Simulation summary

Q: What does BEEF-vdW give for the (010) surface plane of monoclinic Sn6S2SeTe3 (space group C2/m, monoclinic) (t_film = 19.3 Å)?
A: The vacuum work function is 4.32 eV.

Task: estimate the r²SCAN result for the (100) surface plane of monoclinic Ga2AsSb (space group P21, monoclinic) (t_film = 11.4 Å).
Answer: vacuum work function 4.55 eV

Task: estimate the GGA-PBEsol result for the (10-10) surface plane of hexagonal Cu3Sc3SiGe2 (space group P-62m, hexagonal) (t_film = 22.2 Å).
Answer: vacuum work function 3.24 eV

Task: estimate the r²SCAN result for a (11-20)-oriented film of intermetallic BaAg2Al (roughly 11 angstroms thick, using the ordered phase's crystallographic axes).
Answer: vacuum work function 3.22 eV

Task: estimate the r²SCAN result for the (001) surface plane of monoclinic strontium rhodium arsenide SrRh2As2 (space group P21/c, monoclinic) (t_film = 4.2 Å).
Answer: vacuum work function 4.59 eV

Q: What does r²SCAN give for the (110) surface plane of tetragonal intermetallic Ti3VCo4 (space group P4/mmm, tetragonal) (t_film = 10.4 Å) (remark: doubtful)?
A: The vacuum work function is 4.22 eV.

Task: estimate the HSE result for the (100) surface of Mn3Co4Ga (space group I4/mmm) (6.0 Å film).
Answer: vacuum work function 4.31 eV

Task: estimate the optB86b-vdW result for a two-dimensional (2D) nanosheet of OsKOBr4.
Answer: vacuum work function 6.40 eV

Q: What does r²SCAN give for the (110) surface plane of Heusler InAu2Th (t_film = 10.0 Å)?
A: The vacuum work function is 3.93 eV.

Task: estimate the HSEsol result for the (10-11) surface plane of rhombohedral intermetallic Ti4Mo3 (space group R-3m, rhombohedral) (t_film = 11.3 Å).
Answer: vacuum work function 3.18 eV

Q: What does HSE give for the (110) surface plane of cubic intermetallic Ti2CrIr (space group Fm-3m, cubic) (t_film = 4.3 Å)?
A: The vacuum work function is 4.41 eV.

Q: What does MS0 give for the (0001) surface plane of hexagonal niobium selenide Nb3Se4 (space group P63/m, hexagonal) (t_film = 6.9 Å)?
A: The vacuum work function is 4.47 eV.

Task: estimate the HSE result for the (100) surface plane of orthorhombic NbSiC2 (space group Pmn21, orthorhombic) (t_film = 9.5 Å).
Answer: vacuum work function 4.14 eV

Task: estimate the r2SCAN+SOC result for the (100) surface of La3Pd2Si2N3 (space group I4/mmm) (3.9 Å film).
Answer: vacuum work function 2.66 eV

Q: What does DFT-LDA give for the (010) surface plane of orthorhombic cobalt nickel boride CoNiB (space group Fdd2, orthorhombic) (t_film = 9.2 Å)?
A: The vacuum work function is 5.61 eV.

Task: estimate the r2SCAN+SOC result for the (10-11) surface plane of rhombohedral intermetallic Nb6Ru7 (space group R-3m, rhombohedral) (t_film = 4.4 Å).
Answer: vacuum work function 4.03 eV

Task: estimate the rev-vdW-DF2 result for the (110) surface plane of tetragonal intermetallic Ta5W4Ru (space group P4/mmm, tetragonal) (t_film = 6.8 Å).
Answer: vacuum work function 5.07 eV

Task: estimate the GGA-PBEsol result for the (100) surface plane of tetragonal intermetallic Sc2Zn (space group I4/mmm, tetragonal) (t_film = 4.9 Å).
Answer: vacuum work function 3.44 eV

Task: estimate the GGA-PBEsol result for the (101) surface plane of tetragonal intermetallic Sc3RhNi2 (space group P4/mmm, tetragonal) (t_film = 9.0 Å).
Answer: vacuum work function 3.61 eV

Task: estimate the MGGAC result for the (100) surface plane of tetragonal palladium germanide Pd2Ge (space group I4/mmm, tetragonal) (t_film = 13.9 Å).
Answer: vacuum work function 4.75 eV

Q: What does r²SCAN give for the (11-20) surface of Ti2InN (space group P63/mmc) (7.6 Å film)?
A: The vacuum work function is 3.52 eV.

Task: estimate the r²SCAN result for the (111) surface plane of cubic Cu3Si (tricopper silicide) (space group Pm-3m, cubic) (t_film = 10.4 Å).
Answer: vacuum work function 4.87 eV

Q: What does HSE12s give for the (11-20) surface of Nb3TiC2Ge2 (space group P3m1) (4.7 Å film)?
A: The vacuum work function is 3.81 eV.

Q: What does GGA-PBEsol give for the (11-20) surface of IrCo3Ni (space group R3m) (3.8 Å film)?
A: The vacuum work function is 4.63 eV.